Calculated properties

We ran HSE06+BSE on NaO (P-62m) and found that its E_b^exc of the direct-exciton ground state is 3.468 eV. We ran HSE06+BSE on lithium oxide (P42/mnm) (+3% biaxial strain in the (001) plane, other dimensions held) and found that its E_b^exc of the direct-exciton ground state is 0.691 eV, its spectral position of the lowest-energy bright exciton is 4.055 eV and its refractive index at λ = 589 nm from the Bethe–Salpeter equation is 1.894. Experimentally, unstrained Li2O (Fm-3m) has a refractive index of 1.64 (at 590 nm). We ran HSE06+BSE on strontium hexafluorotitanate (R-3m) (-0.75% biaxial strain in the (0001) plane) and found that its E_b^exc of the direct-exciton ground state is 2.876 eV, its spectral position of the lowest-energy bright exciton is 4.504 eV and its refractive index at λ = 589 nm from the Bethe–Salpeter equation is 1.667. When alpha-zinc chloride is calculated with HSE06+BSE, the E_b^exc of the direct-exciton ground state is 0.674 eV, the spectral position of the lowest-energy bright exciton is 4.791 eV and the refractive index at λ = 589 nm from the Bethe–Salpeter equation is 1.877. In the lab, ZnCl2 (I-42d) shows a refractive index of 1.713 (α, at 589 nm, higher of two principal indices). When RbCsH4N2 (Pm) is calculated with HSE06+BSE, the E_b^exc of the direct-exciton ground state is 0.917 eV and the spectral position of the lowest-energy bright exciton is 2.491 eV. When Mg4SnSiO8 (F-43m) is calculated with HSE06+BSE, the E_b^exc of the direct-exciton ground state is 0.655 eV, the spectral position of the lowest-energy bright exciton is 4.395 eV and the refractive index at λ = 589 nm from the Bethe–Salpeter equation is 1.805. We ran HSE06+BSE on YCdRbBr5Cl (P1) (+2% uniaxial strain along [001]) and found that its E_b^exc of the direct-exciton ground state is 0.992 eV, its spectral position of the lowest-energy bright exciton is 3.686 eV and its refractive index at λ = 589 nm from the Bethe–Salpeter equation is 1.939. We ran G0W0+BSE on TiHfMg2O6 (R3) and found that its E_b^exc of the direct-exciton ground state is 1.180 eV, its spectral position of the lowest-energy bright exciton is 5.041 eV and its refractive index at λ = 589 nm from the Bethe–Salpeter equation is 2.117. We ran G0W0+BSE on vacancy-ordered double perovskite rubidium hexachlorostannate (-1% uniaxial strain along [001]) and found that its E_b^exc of the direct-exciton ground state is 1.345 eV and its refractive index at λ = 589 nm from the Bethe–Salpeter equation is 1.700. Measurements on unstrained Rb2SnCl6 (Fm-3m) find a refractive index of 1.658 (at 589 nm). We ran G0W0+BSE on h-boron nitride (+3% shear strain between [0001] and [1-100]) and found that its E_b^exc of the direct-exciton ground state is 0.754 eV, its spectral position of the lowest-energy bright exciton is 6.117 eV and its refractive index at λ = 589 nm from the Bethe–Salpeter equation is 2.059. As measured, unstrained BN (3-coordinated, P63/mmc) has a refractive index of 1.952 (at 589 nm, mean over crystal directions). As measured, unstrained BN (hexagonal, P63/mmc) has an exciton binding energy of 130 meV. When indium tantalate (C2/m) is calculated with HSE06+BSE, the E_b^exc of the direct-exciton ground state is 0.772 eV and the refractive index at λ = 589 nm from the Bethe–Salpeter equation is 2.033. When NaAgF2 (P21/m) (-1% uniaxial strain along [100]) is calculated with G0W0+BSE, the E_b^exc of the direct-exciton ground state is 1.301 eV, the spectral position of the lowest-energy bright exciton is 3.158 eV and the refractive index at λ = 589 nm from the Bethe–Salpeter equation is 1.673. When AlBiF6 (R-3) (at 8 GPa) is calculated with HSE06+BSE, the E_b^exc of the direct-exciton ground state is 1.118 eV, the spectral position of the lowest-energy bright exciton is 5.879 eV and the refractive index at λ = 589 nm from the Bethe–Salpeter equation is 1.735. When magnesium cyanamide (R-3m) (+1% uniaxial strain along [0001]) is calculated with G0W0+BSE, the E_b^exc of the direct-exciton ground state is 1.552 eV and the refractive index at λ = 589 nm from the Bethe–Salpeter equation is 1.813. We ran HSE06+BSE on barium hexafluorotitanate (Cmme) (on the lattice of BaZrF6) and found that its E_b^exc of the direct-exciton ground state is 2.272 eV, its spectral position of the lowest-energy bright exciton is 3.939 eV and its refractive index at λ = 589 nm from the Bethe–Salpeter equation is 1.719. When magnesium sulfate (I-4) is calculated with HSE06+BSE, the E_b^exc of the direct-exciton ground state is 1.941 eV and the refractive index at λ = 589 nm from the Bethe–Salpeter equation is 1.472. In the lab, MgSO4 (phase not stated) shows a refractive index of 1.568 (at 589 nm).